hybrid DFT (HSE06) gives Fe substituting for Pd in TiPdGe [P-62m] (1 in 9) an electronic density of states near the Fermi level (within about 0.4 eV) of 0.361 states/eV per atom, a spin polarization near the Fermi level of -7.85 %, a net spin magnetisation per cell of 1.9 μB and a maximum local spin moment of 2.966 μB.
hybrid DFT (HSE06) predicts that TaRh2Ga [P4/mmm] has an electronic density of states near the Fermi level (within about 0.4 eV) of 0.385 states/eV per atom.
DFT (LDA) gives a Ga-for-Mg substitution in ordered Mg0.5Zn0.5Ag [Fm-3m] (sublattice concentration 1/8) an electronic density of states near the Fermi level (within about 0.4 eV) of 0.260 states/eV per atom.
DFT (r2SCAN) predicts that a Zn-for-Mg substitution in CaMg2Pd9 [P4/mmm] (sublattice concentration 1/4) has an electronic density of states near the Fermi level (within about 0.4 eV) of 0.782 states/eV per atom.
r²SCAN+D3(BJ)-ATM predicts that a P-for-C substitution in B1 NbC (sublattice concentration 1/27) has an electronic density of states near the Fermi level (within about 0.4 eV) of 0.363 states/eV per atom.
hybrid DFT (HSE06) gives Ga substituting for Si in LaRhSi [P213] (1 in 8) an electronic density of states near the Fermi level (within about 0.4 eV) of 0.398 states/eV per atom.
r²SCAN+SOC gives a S-for-C substitution (next to 6 V) in NbVC [P3m1] (sublattice concentration 1/12) an electronic density of states near the Fermi level (within about 0.4 eV) of 0.536 states/eV per atom.
OFR2 predicts that a neutral vanadium vacancy (15-fold site) in V5P3 [P6_3/mcm] (supercell of 32 atoms) has an electronic density of states near the Fermi level (within about 0.4 eV) of 0.849 states/eV per atom.
HSEsol predicts that a neutral Sr vacancy in SrMgAl3 [I-4m2] (supercell of 45 atoms) has an electronic density of states near the Fermi level (within about 0.4 eV) of 0.256 states/eV per atom.
DFT (PBEsol) gives Pt substituting for Au in AuCu [R-3m] (1 in 16) an electronic density of states near the Fermi level (within about 0.4 eV) of 0.310 states/eV per atom.
MS1 predicts that a neutral Sn-on-In antisite (next to 1 In, 6 Ni and 2 Sn) in Ni2InSn [Pmm2] (24-atom cell) has an electronic density of states near the Fermi level (within about 0.4 eV) of 0.502 states/eV per atom.
r²SCAN+rVV10 predicts that a Hf-for-Zr substitution in ZrNb2CN2 [P-3m1] (sublattice concentration 1/4) has an electronic density of states near the Fermi level (within about 0.4 eV) of 0.364 states/eV per atom.
DFT (PBEsol) predicts that Eu substituting for Ba in Ba2MgAu6Al [R-3m] (1 in 6) has an electronic density of states near the Fermi level (within about 0.4 eV) of 0.621 states/eV per atom, a spin polarization near the Fermi level of 34.86 %, a net spin magnetisation per cell of 7.055 μB and a maximum local spin moment of 6.874 μB.
DFT (r2SCAN) predicts that Sr2Au4ZnAl3 [P-4m2] has an electronic density of states near the Fermi level (within about 0.4 eV) of 0.468 states/eV per atom.
r²SCAN+SOC gives a Ca-for-Y substitution in YZnGa2 [P4/mmm] (sublattice concentration 1/8) an electronic density of states near the Fermi level (within about 0.4 eV) of 0.336 states/eV per atom.
hybrid DFT (HSE06) predicts that a neutral Sn-on-Fe antisite in Sr3Fe2SnO9 [P-3] (45-atom cell) has an electronic density of states near the Fermi level (within about 0.4 eV) of 0.035 states/eV per atom, a spin polarization near the Fermi level of 99.50 %, a net spin magnetisation per cell of 20 μB and a maximum local spin moment of 3.669 μB.